| Compound | Symmetry | Theory | Remark | Ratio of bulk modulus to shear modulus | Longitudinal speed of sound [km/s] | Transverse wave speed c_T [km/s] | Mean sound velocity v_m [km/s] | Debye temperature θ_D [K] | κ_min [W/(m·K)] |
|---|---|---|---|---|---|---|---|---|---|
| AgZn2WO6 | P1 | r2SCAN meta-GGA | - | 2.32 | 4.63 | 2.42 | 2.71 | 350 | 0.99 |
| Zr3Fe8Ga | P3m1 | r2SCAN meta-GGA | metallic, and in good metals electrons carry most of the heat | 1.98 | 5.50 | 3.02 | 3.37 | 412 | 1.1 |
| Zn4V2O9 | P-3c1 | r2SCAN meta-GGA | - | 3.32 | 6.60 | 3.06 | 3.44 | 475 | 1.5 |
| Mg3Ni4Al | P4/mmm | r2SCAN meta-GGA | metallic, and in good metals electrons carry most of the heat | 1.91 | 5.97 | 3.31 | 3.69 | 465 | 1.3 |
| CrTi4N5 | I4/mmm | r2SCAN meta-GGA | metallic, and in good metals electrons carry most of the heat | 1.46 | 9.95 | 5.96 | 6.59 | 930 | 2.7 |
| Ga5Al2 | C2/c | r2SCAN meta-GGA | metallic, and in good metals electrons carry most of the heat | 5.51 | 3.84 | 1.47 | 1.66 | 189 | 0.55 |
| Pt3Ge2 | Cmcm | r2SCAN meta-GGA | metallic, and in good metals electrons carry most of the heat | 3.52 | 4.16 | 1.89 | 2.13 | 250 | 0.69 |
| Ca2BiRhO6 | P21/c | r2SCAN meta-GGA | - | 2.28 | 6.02 | 3.17 | 3.54 | 455 | 1.3 |
| Sc3ON2 | Immm | r2SCAN meta-GGA | metallic, and in good metals electrons carry most of the heat | 1.31 | 9.71 | 5.97 | 6.59 | 876 | 2.4 |
| Li2CuSb | F-43m | r2SCAN meta-GGA | - | 1.45 | 4.55 | 2.73 | 3.02 | 360 | 0.89 |
| Zr6CCl14 | Cmce | r2SCAN meta-GGA | - | 1.45 | 3.73 | 2.23 | 2.47 | 252 | 0.53 |
| BaSrMgAsP | Cmc21 | r2SCAN+rVV10 | - | 1.56 | 4.44 | 2.61 | 2.89 | 280 | 0.57 |